Computed values

tetragonal Al₂ZnPdSr (I4mm, no. 107) / HSEsol / calculated E_gap 0.00 eV